crystal; system; theory; remark; result
single F atom inserted into amorphous Ta36Si14N50; averaged over the simulated samples; DFT (r2SCAN); "not checked against measurements; a cell of the glass isn't fully settled; the settled glass's own saddles weren't calculated, which makes the barrier unsure; a learned potential made the glass"; zero-point correction to the activation energy of permeation (from F2 gas) 0.02 eV
an extra Cl atom in amorphous Ta50Si20N30; mean over cells; DFT (r2SCAN); "not checked against measurements; a lower path may have been missed; the chain of hops may not join up in DFT; a learned potential made the glass"; zero-point correction to the activation energy of permeation (from Cl2 gas) 0.02 eV
single O atom inserted into amorphous W64B20N16; averaged over the simulated samples; DFT (r2SCAN); "not checked against measurements; an unconverged hop may be higher; a learned potential made the glass"; zero-point correction to the activation energy of permeation (from triplet O2 gas) 0.02 eV
an extra Cl atom in amorphous Al60Ti40; mean over cells; DFT (r2SCAN); "not checked against measurements; the chain of hops may not join up in DFT; a learned potential made the glass"; zero-point correction to the activation energy of permeation (from Cl2 gas) 0.02 eV